Calculated properties

With CHGNet 0.3.0 (machine-learned potential), we obtain for Ti2Ru7 in Fmmm a volume per atom of 14.9 Å³ per atom.